DFT results

Compound & System & Method & Remark & Generalized coordinate change ΔQ, charge states 0/-1 [amu^½ Å] & ΔR$_{max}$ between charge states 0 and -1 [Å] \\
\hline
baddeleyite-type hafnium(IV) oxide & pair made of Sn substituting for Hf and Ta substituting for Hf, net spin 1 μB at charge 0 and 0 μB at charge -1 & r²SCAN & one charge is never the lowest (negative U) & 2.30 & 0.23 \\